Simulation summary

PdCuZn (space group P21/m)
functional: DFT (r2SCAN)
states at the Fermi level: 0.34 per eV per atom

Pt3Bi2 (space group Ibam)
functional: hybrid DFT (HSE06)
calculated band gap with spin-orbit coupling: 0.00 eV